Calculated properties

orthorhombic Hf₂V₂CN₃ [Cmmm] / optPBE-vdW / volume 10.7 Å^3/atom